Compound & Case & Method & Remark & Segregation energy from the same sort of site in bulk RuAl (negative if bound) (most stable site) [eV] \\
\hline
Mg substituting for Al at the Σ5 (310)[001] symmetric tilt grain boundary in CsCl-type RuAl & 1.18 solute atoms per nm² & PBEsol & not checked against measurements & -1.05 \\